Compound  Space group  Case  Method  d_min(Ir–Ir) [Å]  Minimum Ir–Ni nearest-neighbor distance [Å]  Minimum Ir–Si nearest-neighbor distance [Å]  d_min(Ni–Ni) [Å]  Minimum Ni–Si nearest-neighbor distance [Å]  d_min(Si–Si) [Å]
NiSi  No. 62  Ir randomly substituted for Ni, 3.1 defects per 100 lattice sites, i.e. 6% of the Ni sublattice  PBEsol  2.77  2.65  2.32  2.61  2.20  2.58